At the B3LYP-D4/C-PCM with 12 explicit outer waters level, the neutral complex [Ba(C2O4)(H2O)8] in water (tricapped trigonal prismatic, singlet, ligand bound by 1 carboxyl O; ligand, in any protonation state: oxalate) shows a mean bond length from Ba to the ligand's carboxyl O of 2.846 Å, a mean bond length from Ba to water of 2.895 Å, a number of hydrogen bonds donated to the outer waters of 12 and a number of hydrogen bonds accepted from the outer waters of 9.